Simulation summary

Formula & System & Functional & Remark & E$_{rel}$ (refs. bulk P63mc WZ and free H$_2$O, 0 K) [meV per cation] & Parent-phase energy above bulk wurtzite (P63mc) [meV per cation] \\
\hline
freestanding ZnO thin film with (110) surfaces and 10 cation layers derived from the Fm-3m rocksalt structure & (2×2) surface cell of 51 Å², 5 H$_2$O adsorbed per side & r2SCAN on r2SCAN+rVV10 geometries & not checked against measurements & 123.8 & 203.3 \\